[DFT (PBEsol)] Cd3PBi (Cmme): a = 7.681 Å, cell length b = 10.60 Å, unit-cell edge length c = 6.340 Å, D_calc = 7.427 g/cm3, average distance from each atom to its closest neighbor = 2.696 Å, distance from bismuth to the closest atom in its first coordination shell = 3.012 Å
[DFT (PBEsol)] ordered Sn0.5Ge1.5SiN4 (Pm), [001]–[010] shear strain: +2.25%: average distance from each atom to its closest neighbor = 1.801 Å, distance from tin to the closest atom in its first coordination shell = 1.953 Å, longest Sn–neighbour distance in the first coordination sphere = 2.036 Å
[DFT-LDA] GaCaGeH (P3m1): softest optical mode frequency at q = 0 (negative if unstable) = 154.7 1/cm
[RPBE] Al3IrRu4Ti2 (P4mm), biaxially strained by -2.4% in the (001) plane (remark: doubtful: the k-mesh, or the interpolation on it, may be too coarse): electronic DOS in a window of about ±0.2 eV centered on the Fermi energy = 0.433 states/eV per atom
[DFT (PBEsol)] Al5CuCo2 (Pm): average distance from the Co site to its 13 nearest neighbors = 2.661 Å
[r2SCAN meta-GGA] TaFeSr2O6 (P4/mmm), +1% uniaxial deformation along [100]: unit-cell edge length c = 8.076 Å, D_calc = 6.604 g/cm3, average distance from each atom to its closest neighbor = 2.109 Å, distance from oxygen to the closest atom in its first coordination shell = 1.954 Å, longest O–neighbour distance in the first coordination sphere = 2.084 Å, average strain perpendicular to the loading direction = -0.240 %
[DFT (PBE)] ZrGeSi2O8 (C2) (remark: doubtful): hole eff. mass (directional harmonic avg.) = 3.247 mₑ
[HSE06 hybrid DFT] MoTiSe3Te, free-standing 2D crystal, lattice parameters set to WMoSe3Te values: computed Eg = 0.0 eV